Computed values

zinc-blende carborundum, Ag on the Si site, 3C polytype, charge -2, spin 1/2, about C3v symmetry, nucleus: C with 4 Si at 1.87 to 1.91 Å, 2.9 Å from the atom with the most spin, mean of 3 alike by hybrid DFT (HSE06) → ¹³C isotropic hyperfine parameter a_iso 15.0 MHz, axial component b of the carbon-13 hyperfine tensor (A∥ = a + 2b) 3.34 MHz, net unpaired spin inside the atomic Voronoi polyhedron 0.031 electrons, N_s↑ − N_s↓ in the atom's PAW sphere 0.003 electrons, local p-channel spin population (PAW-sphere projection) 0.017 electrons
diamond (carbon), Sn-vacancy complex, charge -1, spin 1/2, about C2h symmetry, nucleus: C with 4 C at 1.52 to 1.55 Å, 2.4 Å from the atom with the most spin, mean of 4 alike by DD-PBE0 on HSE06 geometries → ¹³C isotropic hyperfine parameter a_iso 8.75 MHz, axial component b of the carbon-13 hyperfine tensor (A∥ = a + 2b) 1.77 MHz, net unpaired spin inside the atomic Voronoi polyhedron 0.012 electrons